Al2O3(0001) (α phase, clean surface), surface Al atom (bonded to 3 O, and to F of the adsorbate; 0.2 Å above the adsorbate-free surface's top heavy atom) beside intact adsorbed octafluorocyclobutane, adsorbed at a surface density of 0.73 × 10¹⁴ per cm²
functional: r2SCAN ΔSCF on r2SCAN+rVV10 geometries
remark: its lab check passed, but had no case like this
core-level Al 2p3/2 binding-energy shift (relative to the substrate's own line): 0.38 eV
initial-state part of the Al 2p3/2 shift (relative to the substrate's own line): -0.06 eV
final-state (screening) part of the Al 2p3/2 shift (relative to the substrate's own line): 0.44 eV